Computed values

Si(100)-(2×1), with one NH2 and one H on each dimer, and every NH2 on the same side of the row, band of the antisymmetric Hf-N stretch of N bonded to two C and Hf (mixed with the rock of CH3 bonded to C; rock of CH3 bonded to N; one mode per cell) at the reacting site after the step N-H* + Hf(NEtMe)4 → N-Hf(NEtMe)3* + HNEtMe, 1.2 nm² cell by GGA-PBEsol (remark: not checked against measurements; the product may have lower forms) -> infrared intensity (per cell, field normal to the surface) 4.6 km/mol
bare Al(111), band of the umbrella of CH3 bonded to N (one mode per cell) at the reacting site before the step SiMe3* → SiMe2* + Me* (earlier: SiMe3(NMe2) dissociates at its bond to NMe2), 1.1 nm² cell by rev-vdW-DF2 (remark: not checked against measurements) -> infrared intensity (per cell, field normal to the surface) 0.0 km/mol
(101)-oriented alpha-cristobalite SiO<sub>2</sub> with 4.9 Q3 Si-OH surface sites per nm², band of the O-H stretch of weakly hydrogen-bonded OH bonded to Si (the lower in wavenumber of 2 such; one mode per cell) at the reacting site after the step Mg-O-H* + HfCl4 → Mg-O-HfCl3* + HCl (earlier: MgCp2 binds at O-H and loses Cp as CpH, then H2O replaces the grafted group's Cp with OH, releasing CpH), lateral cell size 1.6 nm² by r2SCAN+rVV10 (remark: not checked against measurements; the product may have lower forms) -> infrared intensity (per cell, field normal to the surface) 200 km/mol
amorphous InGaZnO4 with 6.9 OH per nm², band of the torsion of OH bonded to Ga (mixed with the skeletal bend at Si bonded to four O; Ga-O stretch of O bonded to Ga and Si; 2 modes per cell) at the reacting site after the step O-H* + Si(OEt)4 → O-Si(OEt)3* + EtOH, 1.2 nm² cell by GGA-PBEsol (remark: not checked against measurements; one small patch, and a learned potential made the glass; the product may have lower forms) -> infrared intensity (per cell, field normal to the surface) 5.1 km/mol